formula  symmetry  functional  reflectivity at 450 nm [%]  reflectivity at 550 nm [%]  reflectivity at 633 nm [%]  reflectivity at 650 nm [%]
La2Pd4AgSn3  P-4m2  r²SCAN  36  49  53  53
Ag₈Al₄Ba  I4/mmm, no. 139  r²SCAN  61  64  67  68
EuRuGa  P4/nmm  r²SCAN  46  46  47  47
CuInSn  F-43m, no. 216  r²SCAN  80  81  81  81
C₃NbTi₂  Pnma, no. 62  r²SCAN  46  42  38  37
Au₃Ba₂PtSb₄  P-4m2, no. 115  r2SCAN+rVV10  47  48  48  46
Cu7Si  Fm-3m  r²SCAN  58  62  69  71
In₃Sn  C2/m, no. 12  r²SCAN  88  88  88  87
AgAuCaMg  F-43m, no. 216  r²SCAN  79  84  87  87
Au₄Ba₃  Immm, no. 71  r²SCAN  47  36  49  51
La2CuAg3  Fmmm  r²SCAN  46  57  69  72
SiW₂  Fddd, no. 70  r²SCAN  49  51  56  57